Calculated properties

DFT (r2SCAN) predicts that Ca₆VN₅ (P6₃/mcm) has a volume of 17.3 Å³/atom.

DFT (r2SCAN) gives MgGa₂Al (P4/mmm) a volume of 17.4 Å³/atom.

r2SCAN+rVV10 gives C₈H₆Br₂CuN₂ (C2/m) a hole mass (along b) of 3.1 m_e and a hole mass (along a) of 31 m_e.

DFT (r2SCAN) predicts that ordered Ba₀.₅Ca₀.₅Ge₂ (Immm) has an absorption of a small sphere in water (400 to 700 nm) of 13 μm²/μm³ and an absorption of a small sphere in water (700 to 1350 nm) of 11 μm²/μm³.